bare GaN(11-20), neutral P atom on N's site, 1.14 nm² cell; r²SCAN+rVV10; Bader atomic charge of P in layer 1 -0.86 e; P Bader charge, second atomic layer -1.06 e; P Bader charge, third atomic layer -1.13 e; Bader charge of the P atom in the fourth atomic layer -1.11 e; q_Bader(P), fifth atomic layer -1.11 e
galena (PbS) in Fm-3m, interstitial P; r²SCAN+rVV10; Q_Bader(P), q = +3 0.97 e; Q_Bader(P), q = -1 -0.22 e